{"compound": "monoclinic O2Zr", "system": "fluorine-fluorine pair (F_O–F_i), lowest-energy configuration for each charge state", "method": "DD-r²SCAN", "remark": "the supercell may bias an open shell's anisotropy; not checked against measurements", "lowest principal value of the elastic dipole (positive if it expands the crystal) (charge -1, Fermi level at the valence band top) [eV]": 1.2, "middle principal value of the elastic dipole (positive if it expands the crystal) (charge -1, Fermi level at the valence band top) [eV]": 3.2, "highest principal value of the elastic dipole (positive if it expands the crystal) (charge -1, Fermi level at the valence band top) [eV]": 6.6}
{"compound": "O-precovered Ir(111) (5.8 O per nm²) with adsorbed CO2", "system": "supercell area of 1.03 nm²", "method": "RPBE//rev-vdW-DF2", "remark": "the same calculation in rev-vdW-DF2 missed its lab check on clean surfaces", "adsorption energy (negative if bound) [eV]": 0.15, "change in adsorption energy from the clean surface (positive if weaker) [eV]": 0.04}
{"compound": "normal spinel Al2MgO4", "system": "substitutional lithium on the magnesium site", "method": "r²SCAN", "unpaired electrons (charge 0)": 1, "unpaired electrons (charge -1)": 0.0}
{"compound": "OH-containing amorphous SiO2 (OH/Si molar ratio 1/6, cell composition Si36O75H6)", "system": "reaction Si-OH + H2O → Si-OH + H2O of one molecule with one Si-OH bond, local geometry of one 1.62 Å bond selected for an energetically low transition state: target Si linked to 4 O, outgoing O to 1 H and 1 Si at 114° relative to the reacting bond", "method": "rev-vdW-DF2 on r²SCAN+rVV10 geometries", "remark": "barely checked against measurements; the glass is a bond-switching model; probably about 0.2 eV too low, to judge by coupled cluster on molecules; the highest of 2 saddles", "transition-state energy (relative to the free gas and the empty glass) [eV]": 0.61, "activation barrier (from the molecule's lowest state beside the bond) [eV]": 1.42}
{"compound": "amorphous SiOCN with 11% H (modelled as Si40O40N18C10H14)", "system": "reaction Si-O + H2O → Si-OH + H-O of one molecule with one Si-O bond, at one 1.65 Å bond picked for a low transition state, with the attacked Si bonded to 2 O and 2 N, and the leaving O to 2 Si at an angle of 134° to the bond", "method": "PBE0-D3(BJ) on r²SCAN+rVV10 geometries", "remark": "the same calculation in r2SCAN+rVV10 missed its lab check on reaction energies; the glass is a bond-switching model", "reaction energy (from the free gas and the empty glass, negative if favourable) [eV]": -0.83}
{"compound": "borosilicate glass (Si30B8O72 model, Si:B = 15:4)", "system": "reaction Si-O + HF → Si-F + H-O of one molecule with one Si-O bond, scission of a representative 1.63 Å bond, with 4 O around the attacked silicon and 2 Si subtending 124° at the leaving oxygen", "method": "PBE0-D3(BJ) on r²SCAN+rVV10 geometries", "remark": "the glass is a bond-switching model", "calculated gap of the cell at Γ (before the molecule comes) [eV]": 8.25, "calculated gap of the cell at Γ (with the molecule beside it, before it reacts) [eV]": 8.25, "calculated gap of the cell at Γ (in the product) [eV]": 8.18}
{"compound": "cluster of 3 In atoms on a MoS2 monolayer", "system": "most stable cluster geometry obtained, surface reaction not included", "method": "GGA-PBEsol", "remark": "the same calculation in r2SCAN+rVV10 missed its lab check", "binding energy per atom against isolated adatoms (positive if bound) [eV]": 0.32, "energy to detach one atom as an isolated adatom [eV]": 0.62, "binding energy per atom against free atoms (positive if bound) [eV]": 1.62}
{"compound": "Ge–Ge bond rupture on OH⁻ attack in aqueous medium (germanium represented by the cluster Ge(GeH3)2(OH)–GeH3)", "system": "associative pathway, 3 additional explicit waters, etchant concentration 1 mol/L", "method": "LC-ωPBE-D3(BJ)/SMD//B3LYP-D4", "remark": "this method missed its lab check; the change with temperature is unreliable; ωB97M-V's barriers for Ge and SiGe are far above those from measured etch rates", "log10 of the Eyring rate per bond in s⁻¹ (80 °C, 1 mol/L of etchant)": -2.6}
{"compound": "atomic bromine on an amorphous Al2O3 surface with 7.2 OH groups per nm²", "system": "surface concentration 0.90E14 cm-2", "method": "RPBE-D3//r²SCAN+rVV10", "remark": "not checked against measurements; one small patch, and a learned potential made the glass; the surface is metastable, as it has a lower form", "adsorption energy (negative if bound) [eV]": -1.05, "adsorption energy (against half a free Br2 molecule) [eV]": 0.07}
{"compound": "amorphous In-Ga-Zn oxide (In:Ga:Zn = 2:3:1)", "system": "Ga atom (bonded to 4 O and 1 H; to 4 O without the defect; 1.75 Å from the defect) at an O vacancy holding one H (charge -1; as H on metal; the missing O was bonded to 1 In and 2 Ga; nearest metals Ga at 1.6 Å, Ga at 2.2 Å, In at 2.5 Å, Ga at 2.7 Å and Ga at 3.5 Å)", "method": "r²SCAN", "remark": "such values missed their lab check; a learned potential made the glass; it may ionize in a larger cell; metals trap two of the electrons, and in HSE06 such forms are almost never as stable as charge +1", "quadrupole coupling C_Q of ⁷¹Ga [MHz]": -14.9, "field-gradient asymmetry η": 0.61}
{"compound": "cyclo[CH(SiCl2)CHCHCHCH]_ads → Cp_ads + SiCl2_ads on IrSi(011) (Si termination, b < a < c)", "method": "optB88-vdW//rev-vdW-DF2", "remark": "not checked against measurements", "reaction energy (each species adsorbed separately) [eV]": 0.34}
{"compound": "reaction Ru(Me-amd)* + O* → Ru* + CH3NC(CH3)(O)NCH3* on Ru(10-11)", "system": "Me-amd: N,N'-dimethylacetamidinate", "method": "harmonic transition-state theory on optB88-vdW//rev-vdW-DF2", "remark": "the same calculation in rev-vdW-DF2 missed its lab check on barriers", "log10 of the forward rate constant in s⁻¹ (200 °C, per site at unit coverages)": -10.5, "log10 of the forward rate constant in s⁻¹ (300 °C, per site at unit coverages)": -6.3, "log10 of the forward rate constant in s⁻¹ (400 °C, per site at unit coverages)": -3.4, "log10 of the backward rate constant in s⁻¹ (300 °C, per site at unit coverages)": 1.8}
{"compound": "InGaZnO4 in a low-density amorphous state at 5.53 g/cm³", "system": "O atom (bonded to 1 In and 2 Zn at 1.87 to 2.07 Å), defect-free quenched configuration #8", "method": "HSE06 on r²SCAN geometries", "remark": "such values missed their lab check; a learned potential made the glass", "quadrupole coupling C_Q of ¹⁷O [MHz]": 3.46}
{"compound": "gas-phase reaction Rh(acac)3 → Rh(acac)2(CH3) + CH3C(O)CHCO", "system": "acac: acetylacetonate", "method": "transition-state theory on PBE0-D3(BJ) with Lindemann falloff", "remark": "the same calculation in ωB97M-V missed its lab check on main-group rates; a bond opens before this saddle, over an unknown barrier", "log10 of an upper bound on the rate constant in s⁻¹ (300 °C, in 100 Pa of N2)": -8.0}
{"compound": "clean (110) surface of molybdenum", "system": "reaction Ru(tmm)(CO)3 → C7H5O3Ru* + H* (by C-H scission; Ru(tmm)(CO)3 = tricarbonyl(trimethylenemethane)ruthenium) at a full inhibitor layer of butanethiol (bound by BuSH → C4H9S* + ½ H2; 5.9 per nm²), less one molecule per cell,, surface cell area 1.54 nm²", "method": "r²SCAN+rVV10", "remark": "not checked against measurements", "reaction energy (from the separated reactants to the adsorbed products) [eV]": -0.31}
{"compound": "bixbyite In2O3", "space_group": "Ia-3, cubic", "system": "magnesium-vacancy pair (Mg_In–V_In), charge 0, spin 1, on the In site with 6 O at a mean 2.18 Å and the In site with 6 O at a mean 2.19 Å, about C1 symmetry, nucleus: In with 5 O at 2.09 to 2.16 Å, 3.71 Å from the atom with the most spin", "method": "HSE", "quadrupole coupling eQVzz/h of ¹¹⁵In [MHz]": 257, "field-gradient asymmetry η": 0.14, "net spin on the atom (in its Voronoi cell) [electrons]": 0.002, "net s spin on the atom (in its PAW sphere) [electrons]": -0.001, "net p spin on the atom (in its PAW sphere) [electrons]": -0.001, "net d spin on the atom (in its PAW sphere) [electrons]": 0.001}
{"compound": "α-cristobalite SiO2(101) with 4.9 single silanols per nm²", "system": "C atom (in C12H30HfN3; bonded to 2 H, N and C; one of 6 alike) of the adsorbed product of the step O-H* + Hf(NEt2)4 → O-Hf(NEt2)3* + HNEt2, coverage 0.61 per nm²", "method": "HSE06 ΔSCF on r²SCAN+rVV10 geometries", "remark": "not checked against measurements; the product may have lower forms", "core-level C 1s binding-energy shift (relative to C bonded to 2 H, N and C in gaseous Hf(NEt2)4) [eV]": -0.08}
{"compound": "zinc-blende CSi", "system": "substitutional iron on the carbon site, Q = +2 e, N_unpaired = 2, Fe shifted off the lattice site (quasi-interstitial with adjacent vacancy), free-carrier scattering omitted", "method": "PBEsol (partly with r²SCAN force constants) + T-matrix and Boltzmann transport", "remark": "the same calculation in r2SCAN missed its lab check on dopants that give free carriers; the defect's scattering is probably a little low; leaves out scattering by the defect's spin or reorientation; may not be converged in the phonon mesh; from a small supercell, whose images affect the defect strongly; rough, as it relaxed to another structure than r2SCAN's; that move may be an artifact of one k-point; rough, as its distortion may be an artifact of one k-point; sensitive to a small gap between the defect's levels", "threshold defect concentration (lowering the lattice thermal conductivity at 300 K by 10%) [cm⁻³]": 1.8e+18, "threshold defect concentration (lowering the lattice thermal conductivity at 300 K by 50%) [cm⁻³]": 2.8e+19}
{"compound": "gaseous PtO(CH3)2", "method": "PBE0-D3(BJ)//ωB97X-D3(BJ)", "energy of the triplet relative to the singlet [kJ/mol]": 13.4}
{"compound": "wurtzite GaN with Ca on 33.3% of the cation sites and Nb on 16.7% of the cation sites", "system": "stress-free, one quasi-random Ga24Ca16Nb8N48 cell", "method": "r²SCAN+rVV10", "remark": "not checked against measurements", "lattice constant a [Å]": 3.466, "lattice constant c [Å]": 5.309}
{"compound": "dissociation of adsorbed CH3NC(CH3)N into CH3NC(CH2)N* and H* on Al-terminated RuAl(100)", "method": "rev-vdW-DF2", "C-H distance in the transition state (breaking bond) [Å]": 1.55, "magnitude of the transition state's imaginary frequency (rigid slab) [cm-1]": 1304, "net Bader charge on the adsorbate in the transition state [e]": -2.27, "zero-point correction to the forward barrier [eV]": -0.16}
{"compound": "an adlayer of NH on Al-terminated θ-CuAl2(001)", "system": "1.46 nm² cell", "method": "rev-vdW-DF2", "remark": "lies above a mixture of thinner and denser layers in rev-vdW-DF2", "work function (6.2 per nm²) [eV]": 2.52, "mean Bader charge per adsorbate (6.2 per nm²) [e]": -1.67, "work function (8.2 per nm²) [eV]": 2.50, "mean Bader charge per adsorbate (8.2 per nm²) [e]": -1.61}
{"compound": "nitrided SiO2 on Si0.75Ge0.25(110) strained to Si", "system": "model's only Si atom bonded to three O and one Si in the Si0.75Ge0.25 in a stack", "method": "PBEsol on HSE06 geometries", "remark": "atoms' shifts narrowly missed their lab check; one small model of the interface; the frozen core made Si's shifts 12% too large in test molecules", "initial-state Si 2p binding-energy shift (relative to the mean line inside the Si0.75Ge0.25) [eV]": 1.08}
{"compound": "AsGa", "space_group": "F-43m, cubic", "system": "ordered alloy formed by replacing 1 out of every 8 Ga atoms with Ge, neutral Ga7GeAs8 supercell, space group F-43m, uniaxial tension along [111], all other stress components relaxed", "method": "r²SCAN", "strain energy (at 15% tensile strain) [meV/atom]": 138.9, "strain energy (at 16.7% tensile strain) [meV/atom]": 165.4, "strain energy (at 17.5% tensile strain) [meV/atom]": 179.1, "strain energy (at 18.8% tensile strain) [meV/atom]": 199.0, "strain energy (at 20% tensile strain) [meV/atom]": 218.2}